{"formula": "bare Ru(0001) versus methylated amorphous SiO2 (a model of SiOCH), with 2.8 Si-CH3 and 1.4 OH per nm²", "case": "initial uptake of RuO4 after the inhibitor butanal (100 Pa; a layer with a one-molecule gap in each cell wherever it stays), precursor at 10 Pa", "xc": "transition-state theory on r2SCAN+rVV10 (no better than guessing on published processes)", "remark": "this method missed its lab check on sticking probabilities; first steps on ideal surfaces, not a film's selectivity; one patch of a glass that a learned potential made; the slab may have a lower form; this approach missed its lab check on selectivity; uptake on Ru(0001) may be too high; uptake on SiOCH may be too low", "log10 of the uptake rate on Ru(0001) over that on SiOCH (150 °C)": 13.2, "log10 of the uptake rate on Ru(0001) over that on SiOCH (250 °C)": 11.5, "log10 of the uptake rate on Ru(0001) over that on SiOCH (350 °C)": 10.2}